mBEEF gives orthorhombic Bi2SnCaO8 (space group Imm2) (remark: doubtful: it includes the strain energy of another functional's geometry) an E_form of -1.52 eV atom⁻¹.
PBEsol predicts that monoclinic TaAgO3 (space group C2/m) has a computed minimum direct band gap of 1.871 eV.
r2SCAN predicts that tetragonal CuPdZr2 (space group P4/mmm) (uniaxial [110] strain of +1%) has a volume of 17.9 Å^3/atom.
r2SCAN predicts that tetragonal Sr2Ra2SiGe (space group P-4m2) has a bulk modulus B of 24 GPa.